First-principles data

| Compound | Space group | Case | Method | Remark | Seebeck coefficient at 900 K (doping 1e+18 per cm³) [μV/K] | Seebeck coefficient at 900 K (doping 1e+19 per cm³) [μV/K] | Seebeck coefficient at 900 K (doping 1e+20 per cm³) [μV/K] | Seebeck coefficient at 900 K (doping 1e+21 per cm³) [μV/K] |
|---|---|---|---|---|---|---|---|---|
| Mg2HfO4 | C2/m | electrons | HSE06 + spin-orbit coupling | - | -565 | -368 | -183 | -64 |
| skutterudite CoAs₃ | Im3̄, no. 204 | conduction electrons | r²SCAN + spin-orbit coupling | The undoped crystal's own electrons and holes change the coefficient by 10 μV/K or more up to 10¹⁹ per cm³ at 300 K, up to 10²⁰ at 600 K and up to 10²⁰ at 900 K, and the second set's often at heavier doping and lower temperature too. Those values, of which some even have their sign reversed, hang on the gap, and on giving electrons and holes the same relaxation time. r2SCAN usually makes a gap too narrow. HSE06 gives these bands a gap of 0.58 eV | 74 | 45 | -230 | -208 |